DFT results

r2SCAN+rVV10 run on trigonal PbTlZr2P [P3m1] finished: volume = 23.4 Å³ per atom